{"formula": "alpha-quartz SiO₂", "case": "N dopant on an O site neighboring Li in an interstitial position, charge -1, spin 1/2, about C1 symmetry, nucleus: O with 2 Si at 1.60 to 1.74 Å and 1 Li at 1.85 Å, 1.74 Å from the atom with the most spin", "xc": "HSE06 hybrid DFT", "remark": "this charge is never the stable one", "Fermi contact hyperfine coupling a_iso of ¹⁷O [MHz]": -174, "axial component of the ¹⁷O hyperfine tensor, (A∥ − A_iso)/2 [MHz]": -13.7, "electric quadrupole interaction constant eQV_zz/h of O-17 [MHz]": -4.81, "EFG asymmetry parameter η": 0.45, "atomic spin population (Voronoi partitioning) [electrons]": 0.119, "integrated s spin density inside the atomic PAW sphere [electrons]": 0.018}
{"formula": "gas-phase formation of Mo(OOH)F₄ and HF from MoF₅ and H₂O₂ by protonolysis", "xc": "transition-state theory with Eckart tunneling on PW6B95-D3(BJ)//ωB97X-D3(BJ)", "remark": "the same calculation in ωB97M-V missed its lab check on rates", "log10 rate constant (cm3 molecule-1 s-1, 100 °C, high-P limit)": -15.1, "log10 rate constant (cm3 molecule-1 s-1, 200 °C, high-P limit)": -15.0, "log10 rate constant (cm3 molecule-1 s-1, 300 °C, high-P limit)": -14.9, "log10 rate constant (cm3 molecule-1 s-1, 400 °C, high-P limit)": -14.8}
{"formula": "HfZrO4", "sg": "Pc", "case": "Si on Hf's site next to a vacancy of O, polar orthorhombic phase, Hf and Zr in alternate (001) planes, charge +1, spin 1/2, on the O site with 2 Hf and 2 Zr at a mean 2.19 Å, about C1 symmetry, nucleus: O with 2 Zr at 2.03 to 2.18 Å and 1 Hf at 2.09 Å, 3.5 Å from the atom with the most spin", "xc": "HSE06 hybrid DFT", "remark": "this charge is never the stable one", "integrated p spin density inside the atomic PAW sphere [electrons]": 0.011}
{"formula": "VSi₂", "sg": "P6₂22, no. 180", "case": "boron trapped by the vanadium vacancy, B coordination: 4 Si + 3 V", "xc": "r2SCAN+rVV10 on rescaled r2SCAN geometries", "remark": "not checked against measurements", "vacancy trapping energy of interstitial boron neglecting zero-point energy (positive when trapping is favorable) [eV]": 0.44, "Eb(B–vacancy) for interstitial B (positive = bound, incl. r²SCAN ZPE) [eV]": 0.44}
{"formula": "LaF₃ (0001)", "case": "ligand transfer F* + AlCl(CH3)2 → CH3* + AlFCl(CH3), which hands CH3 to a top La atom (originally bonded to 9 F; already with 1 CH3 in place of as many F), 1.33 nm² slab cell", "xc": "transition-state theory on r2SCAN+rVV10", "remark": "this method missed its lab check on barriers; a higher saddle may lie on the way; a lower path may exist; the products lie above the transition state", "log10 of the kinetic constant in s⁻¹ for the adsorbed molecule passing over the barrier at 150 °C": -12.4, "log10 of the kinetic constant in s⁻¹ for the adsorbed molecule passing over the barrier at 250 °C": -7.7, "log10 of the kinetic constant in s⁻¹ for the adsorbed molecule passing over the barrier at 350 °C": -4.4}
{"formula": "H2O adsorbed on Rh(111) precovered with 3.0 PF3 per nm²", "case": "1.01 nm² cell", "xc": "optB88-vdW//rev-vdW-DF2", "remark": "the same calculation in rev-vdW-DF2 missed its lab check on clean surfaces", "surface binding energy of the adsorbate, Eb (negative if bound) [eV]": -0.61, "adsorption energy difference from the bare surface (positive if weaker) [eV]": -0.09}
{"formula": "S on the N site of a two-Si-coordinated N dangling bond near the Si₂N₂O/Si(001) interface", "case": "0.4 angstroms inside the Si₂N₂O (amorphous) from interface 1", "xc": "HISS", "remark": "one site in one model; the defect moves or rebonds away from this site; the same calculation in HSE06 missed its lab check", "thermodynamic charge-state transition energy (+2/0) from the top of the silicon valence band [eV]": 0.02}
{"formula": "additional rhodium atom in the amorphous ZrO₂ matrix", "case": "mean of per-cell minimum-energy sites", "xc": "r2SCAN+rVV10 on r2SCAN geometries", "remark": "not checked against measurements; a learned potential made the glass", "trap level Et − Ev (3+/2+) [eV]": 1.79, "trap level Et − Ev (2+/+) [eV]": 2.00, "trap level Et − Ev (+/-) [eV]": 2.85}
{"formula": "wurtzite AlN", "sg": "P63mc", "case": "Sn on Al's site, charge 0, spin 1/2, about Cs symmetry, nucleus: Al with 4 N at 1.89 to 1.90 Å, 5.24 Å from the atom with the most spin, mean of 2 alike", "xc": "DD-PBE0 on HSE06 geometries", "remark": "this charge is never the stable one", "aluminum-27 nuclear quadrupole coupling eQV_zz/h [MHz]": 1.69, "atomic spin population (Voronoi partitioning) [electrons]": 0.003}
{"formula": "fluorinated ZnO(101̄0) in the wurtzite structure, 11.9×10¹⁴ F/cm²", "case": "ligand transfer F* + SiCl(CH3)3 → Cl* + SiF(CH3)3, which hands Cl to a top Zn atom (originally bonded to 4 F and 1 O), 1.34 nm² slab cell", "xc": "ωB97M-V//r2SCAN+rVV10", "remark": "r2SCAN+rVV10 missed its lab check on barriers; a more strongly bound state lies off this path; the surface is metastable, as it has a lower form", "highest overall barrier between any state and a later state, with the desorption step counted [eV]": 0.65}
{"formula": "3C-SiC", "sg": "F4̄3m, no. 216", "case": "Al dopant on a Si site neighboring a C-site vacancy, 3C polytype, charge 0, spin 1/2, about Cs symmetry, nucleus: Si with 4 C at 1.87 to 1.89 Å, 3.02 Å from the atom with the most spin, mean of 2 alike", "xc": "r2SCAN on HSE06 geometries", "remark": "the isotropic part lacks core polarization", "²⁹Si Fermi contact term [MHz]": -23.2, "²⁹Si dipolar hyperfine coupling T (A∥ = a_iso + 2T) [MHz]": -2.10}
{"formula": "bare Ru(0001)", "case": "ordered monolayer of C6H6O (R-OH → RO* + ½ H2, R = phenyl), 3.17 molecules per nm², 1 per cell", "xc": "r2SCAN+rVV10 on rev-vdW-DF2 geometries", "remark": "this kind of calculation missed its lab check; such changes were mostly too negative; a ring has leant over, and binds through its carbons", "ΔΦ [eV]": -1.42}
{"formula": "Mg_6 on clean β-Si₃N₄(0001)", "case": "lowest total energy among the structures sampled, no cluster-surface reaction", "xc": "r2SCAN+rVV10", "remark": "this method missed its lab check; the intact adatom is only metastable; the surface is metastable, as it has a lower form; the flat form isn't level", "energy gain per atom on clustering of isolated adatoms (positive if clustering is favourable) [eV]": -0.46}
{"formula": "amorphous In-Ga-Zn oxide (In:Ga:Zn = 1:2:1)", "case": "In atom (neighbours O at 2.07, 2.14, 2.14, 2.17, 2.23 and 2.57 Å; nearest metal Ga at 2.94 Å; 5.16 Å from the defect) at an O vacancy holding one H (charge 0; as H on metal; the missing O was bonded to 1 In, 1 Ga and 1 Zn; nearest metals Ga at 1.8 Å, Zn at 2.2 Å, In at 2.5 Å, Zn at 3.2 Å and Ga at 3.2 Å)", "xc": "LAK on r2SCAN geometries", "remark": "not checked against measurements; a learned potential made the glass; the isotropic part lacks core polarization; this form is never the stable one in HSE06", "isotropic part of the ¹¹⁵In hyperfine tensor [MHz]": 69.3, "smallest-magnitude principal value of the ¹¹⁵In hyperfine tensor [MHz]": 67.4, "¹¹⁵In HFCC (intermediate-magnitude principal component) [MHz]": 67.5, "principal hyperfine parameter Aii of ¹¹⁵In (largest in magnitude) [MHz]": 72.8}
{"formula": "monoclinic P21/c Hf₀.₅Zr₀.₅O₂ (001) film sandwiched between short-circuited Rh(110) electrodes", "case": "8 cation planes thick, ordered alloy, clamped to the polar phase's lattice, twofold axis a along the polar phase's long axis, fcc Rh strained to fit the film, abrupt single-domain model, at the narrower of its two interfaces", "xc": "r2SCAN+rVV10", "remark": "not checked against measurements", "height of the first electrode layer above the film's outermost cations [Å]": 2.60, "buckling of the first electrode layer [Å]": 0.22, "area-normalized Bader charge of the adjacent half-electrode [e/nm²]": 0.03, "mean QTAIM charge of the outermost O atoms in the film [e]": -1.20, "maximum protrusion of film oxygen beyond the film's outermost cations [Å]": 1.16}
{"formula": "Si• with Ge, O and Si back bonds near the interface of HfO₂/SiO₂ on Si₀.₅Ge₀.₅(001) coherently strained to Si", "case": "0.7 Å into the Si0.5Ge0.5 from interface 1, the upper (001) face of Si0.5Ge0.5 against SiO2, total charge 0, reaction: Si• + HCl → Si-Cl + H", "xc": "r2SCAN+rVV10", "remark": "one path at one site in one model; the released atom ends up bonded, not free; not checked against measurements", "energy change from the isolated neutral dangling bond and gaseous HCl to the initial state [eV]": 0.27}
{"formula": "amorphous In₂O₃", "case": "In atom (bonded to 6 O at 2.09 to 2.34 Å), defect-free, melt-quenched sample 6", "xc": "HSE06 on r2SCAN geometries", "remark": "such values missed their lab check, which had only other elements; a learned potential made the glass", "C_Q(¹¹⁵In) [MHz]": 172}
{"formula": "rock-salt MgO", "case": "Li dopant on a Mg site neighboring a N dopant on an O site, most stable configuration of each charge state", "xc": "r2SCAN meta-GGA", "remark": "not checked against measurements", "trap level Et − Ev (0/-) [eV]": 1.03, "pressure coefficient of the energy separation from the VBM up to the (0/-1) level [meV/GPa]": 5, "pressure coefficient of the energy separation from the (0/-1) level up to the CBM [meV/GPa]": 56}
{"formula": "otherwise bare InN(101̄0)", "case": "reaction SiH3* → SiH2* + H* (decomposition of an adsorbed fragment; the group's H moves to a surface N atom that is two bonds from its site, and its Si atom bonds to a surface In atom that is three or more bonds from its site) at two bonded surface atoms (In-H and N-SiH3), in-plane supercell area 1.61 nm²", "xc": "r2SCAN+rVV10", "remark": "not checked against measurements; other bonds change too; the product isn't quite the equation's", "ΔE_rxn [eV]": 0.31}
{"formula": "reaction [WO(OH)₃(H₂O)₂] + C₃H₄O₄ ⇌ [WO(C₃H₂O₄)(OH)(H₂O)₂] + 2 H₂O in aqueous solution", "case": "ligand, in any protonation state: malonate", "xc": "ωB97M-V/SMD//B3LYP-D4 with no outer waters", "remark": "not checked against measurements, and ωB97M-V/SMD's mean absolute error on binding constants is 9.3 log units", "log K value for the reaction at 25 °C": 6.3, "ΔrG⦵(25 °C) [kJ/mol]": -36.1}
{"formula": "reaction Mo(PhMe)2* → Mo(cyclo[C(CH2)CHCHCHCHCH])(PhMe)* + H* on Mo(110) precovered with 9.1 O per nm²", "case": "slab cell with a surface area of 1.75 nm²", "xc": "r2SCAN+rVV10//rev-vdW-DF2", "remark": "this method puts whole depositions too far uphill; includes a transfer of charge that depends on the cell, and is probably overstated", "reaction energy E_rxn, non-interacting separate adsorbates [eV]": -1.78}
{"formula": "hydroxylated hexagonal La₂O₃(0001) (rearranged, surface OH) with 5.0 HF/nm² adsorbed", "case": "1.20 nm² slab cell", "xc": "r2SCAN+rVV10", "remark": "a rebuilt layer, which a real surface needn't reach", "LUMO level of the upper half of the slab relative to vacuum [eV]": -1.23}
{"formula": "amorphous InGaO_x (In/Ga = 1/2)", "case": "O atom (bonded to 1 In and 2 Ga; 3.05 Å from the defect) at an O vacancy holding one H (charge +1; as H on metal; the missing O was bonded to 2 In and 1 Ga; nearest metals Ga at 1.9 Å, In at 2.7 Å, Ga at 3.0 Å, Ga at 3.2 Å and In at 3.2 Å)", "xc": "HSE06 on r2SCAN geometries", "remark": "such values missed their lab check; a learned potential made the glass", "C_Q(¹⁷O) [MHz]": 4.22}
{"formula": "conversion of Ir(CH₂CHCH₂)(CO)₃* + H* into Ir(CO)₃* + CH₃CHCH₂* on the Si-terminated IrSi(011) slab (bulk cell with b < a < c)", "xc": "r2SCAN+rVV10//rev-vdW-DF2", "remark": "the same calculation in rev-vdW-DF2 missed its lab check; a lower path, on which other bonds change too, may exist; a much lower path may exist", "activation barrier from reactants adsorbed at infinite separation [eV]": 1.64}